First-principles data

r2SCAN with half a core hole gives an O atom (neighbours Ga at 1.88 Å (which has 5 O), In at 2.01 Å (4 O), In at 2.09 Å (6 O)) in amorphous In-Ga-O with In:Ga = 1:5 (defect-free, melt-quenched sample 7, broadened by 1 eV, energy scale aligned to the experimental peak of ZnO) (remark: not checked against measurements; a learned potential made the glass) a σ_peak (O K-edge absorption, 1st of 3 peaks) of 0.91 Mb, a σ_peak (O K-edge, 2nd of 3 peaks) of 0.85 Mb and a photoabsorption cross-section σ at the 3rd of 3 O K-edge peaks of 0.53 Mb.